DFT results

CuPuO2(OH)4·2H2O [P1] by r2SCAN+rVV10 => enthalpy of formation -1.37 eV atom⁻¹
LiGaB2O5 [P-1] by DD-r2SCANH with spin-orbit coupling => DD-r²SCANH direct–fundamental gap difference Eg,dir − Eg 0.07 eV
GdYN2 [R-3m] by r2SCAN => ρ 7.57 g cm⁻³, formation energy with respect to competing phases 3 meV per atom, E_coh 6.30 eV atom⁻¹, DOS at the Fermi level 0.01 per eV per atom
Mn4ThN4 [I4/m] by r2SCAN+rVV10 => enthalpy of formation -0.95 eV atom⁻¹
LiB2C2 [Pnnm] by r2SCAN => volume 9.0 Å3/atom
BaCa2Si3O9 [P-1] by r2SCAN => ρ 3.71 g cm⁻³, formation energy with respect to competing phases -8 meV per atom, E_coh 6.33 eV atom⁻¹; vs observed: density 3.67 g/cm³ (walstromite, given as specific gravity)
Li6Mn4Sb5 [I-4] by PBE => enthalpy of formation -0.22 eV atom⁻¹
WO2 [P21] by PBEsol, quasi-harmonic to first order => direction-averaged linear CTE at 300 K from PBEsol 3.4 ×10⁻⁶ K⁻¹, DFT-PBEsol average linear TEC in the range 300–1000 K 4.4 ×10⁻⁶ K⁻¹, PBEsol Grüneisen parameter γ at 300 K 0.87; vs observed: WO2 (P21/c): linear thermal expansion coefficient 2.6 10⁻⁶/K (293 K)